First-principles data

bare W(110) surface, reaction MoO2(acac)2 → C10H13MoO6* + H* (by C-H scission; MoO2(acac)2 = bis(acetylacetonato)dioxomolybdenum) at a full inhibitor layer of butanethiol (bound by BuSH → C4H9S* + ½ H2; 6.1 per nm²), less one molecule per cell,, lateral cell area: 1.48 nm² | r²SCAN+rVV10 (remark: an unconfirmed saddle; the reference layer relaxed to a lower form) | Bader atomic charge of the W atom taking part in the reaction, at the transition state: 0.27 e | Bader atomic charge of the C atom taking part in the reaction, at the transition state: -0.27 e | Bader atomic charge of the H atom taking part in the reaction, at the transition state: -0.18 e
amorphous InGaZnO4 film surface with an areal OH density of 6.9/nm², MoOCl4 adsorbed, at a gas pressure of 10 Pa, in a 1.16 nm² simulation cell | transition-state theory on r²SCAN+rVV10 (remark: not checked against measurements; includes a rearrangement of the surface; one patch of a glass that a learned potential made; the adsorbed molecule has a nearly broken bond; the slab has a lower form) | log10 of the equilibrium fractional coverage of the molecular (non-dissociated) precursor state at 250 °C, ignoring its reactions: 0.0
TiN(111), with a full layer of O in the places of the next N, and H on one O in three, carrying the product of O-H* + MoO2Br2 → O-MoO2Br* + HBr, reaction MoO2Br* + H2 → MoHOBr(OH)*, 0.93 nm² cell, gas at 10 Pa | transition-state theory on r²SCAN+rVV10 (remark: not checked against measurements; a higher saddle may lie on the way; other bonds change too; the product can fall back, so it assumes a further step that takes 1 s; the reference surface relaxed to a lower form) | log10(net TOF / s⁻¹) at 150 °C, without competing reactions: -13.7 | log10(net TOF / s⁻¹) at 250 °C, without competing reactions: -13.1 | log10(net TOF / s⁻¹) at 350 °C, without competing reactions: -12.7 | log10(net TOF / s⁻¹) at 450 °C, without competing reactions: -12.4
bare Cu(111) surface, (1-ethyl-1,4-cyclohexadiene)(ethylbenzene)ruthenium adsorbed on a full inhibitor layer of acetic acid (bound by AcOH → C2H3O2* + ½ H2; 6.7 per nm²), lateral cell area: 1.48 nm² | transition-state theory on optB88-vdW//r²SCAN+rVV10 (remark: not checked against measurements; with estimated vibrations) | log10 of the first-order rate constant for molecular desorption in s⁻¹ at 150 °C: 11.1 | log10 of the first-order rate constant for molecular desorption in s⁻¹ at 250 °C: 12.7
amorphous HfO2 with 6.7 OH per nm², carrying the product of O-H* + RuCpEt(CO)2 → O-RuEt(CO)2* + CpH, reaction RuEt(CO)2* + H2 → RuH(CO)2* + C2H6, at a gas pressure of 10 Pa, in a 1.19 nm² simulation cell | transition-state theory on optB88-vdW//r²SCAN+rVV10 (remark: not checked against measurements; one patch of a glass that a learned potential made; the precursor's own reaction is doubtful) | log10 of the rate constant of the reverse reaction in s⁻¹ at 250 °C: 2.8 | log10 γ (γ = reaction probability per collision) at 250 °C: -8.3
α-cristobalite SiO2(101) with 4.9 OCH3 per nm², reaction MoCl5 → MoCl4* + Cl* (opening one of the surface's Si-O bonds), 1.63 nm² cell | rev-vdW-DF2//r²SCAN+rVV10 (remark: not checked against measurements) | final-state energy with products adsorbed, relative to reactants at infinite separation: 1.24 eV
amorphous Al2O3 film surface with an areal OH density of 7.2/nm², reaction O-H* + InCp → O-In* + CpH (InCp = (cyclopentadienyl)indium) at a full inhibitor layer of aniline (bound by aniline + OH* → C6H6N* + H2O; 4.5 per nm²), at a gas pressure of 10 Pa, in a 1.11 nm² simulation cell | transition-state theory on rev-vdW-DF2//r²SCAN+rVV10 (remark: not checked against measurements; one patch of a glass that a learned potential made; the slab has a lower form; with estimated vibrations) | log10(net TOF / s⁻¹) at 150 °C, without competing reactions: -21.0 | log10(net TOF / s⁻¹) at 250 °C, without competing reactions: -16.9 | log10(net TOF / s⁻¹) at 350 °C, without competing reactions: -14.1
bare Ru(0001) surface, tricarbonyl(trimethylenemethane)ruthenium adsorbed on a full inhibitor layer of FC6H4NH2 (bound by FC6H4NH2 → C6H5NF* + ½ H2; 2.5 per nm²), lateral cell area: 1.57 nm² | r²SCAN+rVV10 | shortest distance from the molecule's H to an inhibitor's F: 2.42 Å | z(Ru, precursor) − z(top heavy atom, undisturbed layer): -0.4 Å | sum of the Bader net atomic charges over the adsorbed molecule: -0.01 e
hydroxylated monoclinic ZrO2(-111), with 4.5 bridging OH per nm², carrying the product of O-H* + Ru(EtCp)(NC4H4) → O-Ru(EtCp)* + pyrrole, reaction Ru(EtCp)* + H2 → RuH* + EtCpH, lateral cell area: 1.33 nm² | ωB97M-V//r²SCAN+rVV10 (remark: not checked against measurements; the precursor's own reaction is doubtful) | reaction energy from the separated reactants to the separated products: 3.20 eV